Simulation summary

PbZrO3 (P4mm), +2% biaxial strain in the (001) plane / PW91 / conduction-band effective mass: 0.34 m₀